[HISS] trigonal C6NbTa4V (P-3m1): theoretical band gap = 0.0 eV
[r²SCAN+D3(BJ)] monoclinic BrH4ILiNaO2 (Pm), under 8 GPa: theoretical band gap = 4.9 eV
[HISS] hexagonal AlCHfNb (P63mc): theoretical band gap = 0.0 eV
[DFT (r2SCAN)] double perovskite Cs2F6InK: theoretical band gap = 6.5 eV
[hybrid DFT (HSE06)] tetragonal AsGaMo (P4/nmm), same cell size and shape as TaGaAs: theoretical band gap = 0.0 eV
[DFT-PBEsol] rhombohedral Si5Sn3 (R3m), same cell size and shape as Ge3Si5: theoretical band gap = 0.0 eV
[rVV10] CaZnCdGaAl (C2): theoretical band gap = 0.0 eV
[HISS] tetragonal Co2GeNiSi2 (P4mm): theoretical band gap = 0.0 eV
[DFT (r2SCAN)] tetragonal CuHfSc (P4/mmm): theoretical band gap = 0.0 eV
[HISS] trigonal N4NbVZr2 (P3m1): theoretical band gap = 0.0 eV
[HSEsol] monoclinic H2HfSSe (C2/m): theoretical band gap = 1.3 eV
[MS0] monoclinic Al2GaN2P (Cm): theoretical band gap = 0.7 eV